Computed values

According to LDA, SmNi2Sb2 (I4/mmm, #139) (remark: not the ground state) has a density of states within about 0.2 eV of the Fermi level of 3.191 states/eV per atom, a spin polarisation near the Fermi level of 85.17 % and a largest spin moment on one atom of 5.602 μB.
According to r2SCAN, Pd5In (C2/m, #12) has a density of states within about 0.2 eV of the Fermi level of 0.767 states/eV per atom.
According to r2SCAN, Sr2Os4GeP3 (Amm2, #38) (at 12 GPa) has a density of states within about 0.2 eV of the Fermi level of 0.339 states/eV per atom.
At the PBEsol level, AgCo4Ni3 (P3m1, #156) (-2.25% biaxial strain in the (0001) plane) shows a density of states within about 0.2 eV of the Fermi level of 0.998 states/eV per atom, a spin polarisation near the Fermi level of -66.44 %, a largest spin moment on one atom of 1.706 μB, an energy relative to the unstrained cell of 18.10 meV/atom and a mean in-plane stress, positive in tension of -12.11 GPa.
According to r2SCAN, Sc3Ir2Ag3 (P-62m, #189) has a density of states within about 0.2 eV of the Fermi level of 0.434 states/eV per atom, a shear modulus (Hill average) of 45.54 GPa, a Young's modulus (Hill average) of 120.5 GPa, an elastic constant C11 of 182.5 GPa, an elastic constant C12 of 91.73 GPa and an elastic constant C13 of 81.63 GPa.
According to PBEsol, TaVSi3C5 (Cm, #8) has a density of states within about 0.2 eV of the Fermi level of 0.395 states/eV per atom, a spin polarisation near the Fermi level of 9.15 % and a largest spin moment on one atom of 0.216 μB.
At the EV93 level, InTe2 (P-3m1, #164) (+0.5% biaxial strain in the (10-10) plane) shows a density of states within about 0.2 eV of the Fermi level of 0.609 states/eV per atom and a mean Fermi velocity of 6.807 10⁵ m/s.
At the r2SCAN level, 1T-PdSe2 (+2% uniaxial strain along [1-100]) shows a density of states within about 0.2 eV of the Fermi level of 0.374 states/eV per atom, a mean Fermi velocity of 5.046 10⁵ m/s, an energy relative to the unstrained cell of 2.506 meV/atom and a uniaxial stress, positive in tension of 1.962 GPa.
At the HSE06 level, URuIn5 (P4/mmm, #123) (remark: not the ground state) shows a density of states within about 0.2 eV of the Fermi level of 0.319 states/eV per atom, a spin polarisation near the Fermi level of -2.45 % and a largest spin moment on one atom of 2.579 μB.
At the r2SCAN+rVV10 level, Pd6Cu2B (Fm-3m, #225) (+1% biaxial strain in the (001) plane) shows a density of states within about 0.2 eV of the Fermi level of 0.504 states/eV per atom.
At the AM05 level, PdPtSi2 (P4mm, #99) shows a density of states within about 0.2 eV of the Fermi level of 0.192 states/eV per atom and a mean Fermi velocity of 7.269 10⁵ m/s.
At the r2SCAN+SOC level, Hf6CuTeSe (P-6, #174) shows a density of states within about 0.2 eV of the Fermi level of 0.464 states/eV per atom.
At the LDA level, BaLuCuCoO5 (P4mm) shows a density of states within about 0.2 eV of the Fermi level of 0.521 states/eV per atom and a largest spin moment on one atom of 0.000 μB.
At the PBEsol level, ε-Cu3Sn (Pmmn, #59) (+3% shear strain between [010] and [100]) shows a density of states within about 0.2 eV of the Fermi level of 0.266 states/eV per atom, an energy relative to the unstrained cell of 2.560 meV/atom and a shear stress of 1.903 GPa.
According to PBEsol, HfPdNiAl (F-43m) has a density of states within about 0.2 eV of the Fermi level of 0.650 states/eV per atom, a mean Fermi velocity of 4.186 10⁵ m/s and an energy relative to the P-3m1 structure of 27.23 meV/atom.
According to HSE06, BaAg2AlTe4 (I-42m, #121) has a density of states within about 0.2 eV of the Fermi level of 0.332 states/eV per atom.
At the PBEsol level, La4SbP2S (P2/m, #10) shows a density of states within about 0.2 eV of the Fermi level of 0.310 states/eV per atom, a shear modulus (Hill average) of 41.93 GPa, a Young's modulus (Hill average) of 105.8 GPa, a Poisson's ratio (Hill average) of 0.261, a longitudinal speed of sound in a polycrystal of 4.753 km/s and a transverse speed of sound in a polycrystal of 2.702 km/s.
At the SG4 level, Sc2CoSiGe (C2/m, #12) shows a density of states within about 0.2 eV of the Fermi level of 0.637 states/eV per atom.
At the SCAN level, Ba2CuO3 (Immm, #71) shows a density of states within about 0.2 eV of the Fermi level of 0.114 states/eV per atom.
At the r2SCAN level, Zr3Ti2VPd2 (C2) shows a density of states within about 0.2 eV of the Fermi level of 1.111 states/eV per atom.
At the N12 level, TaW7 (Immm, #71) shows a density of states within about 0.2 eV of the Fermi level of 0.377 states/eV per atom.
According to HSE06, AuGe4BiSb4 (P2, #3) (at 3 GPa) has a density of states within about 0.2 eV of the Fermi level of 0.386 states/eV per atom.
At the r2SCAN level, FeCo2Ga (Fm-3m, #225) (at 1.5 GPa) shows a density of states within about 0.2 eV of the Fermi level of 0.368 states/eV per atom, a mean Fermi velocity of 5.161 10⁵ m/s, a spin polarisation near the Fermi level of -0.45 % and a largest spin moment on one atom of 2.908 μB.
According to LDA+SOC, MAX-phase Mo2GaC (-2.4% uniaxial strain along [0001], other dimensions held) has a density of states within about 0.2 eV of the Fermi level of 0.566 states/eV per atom.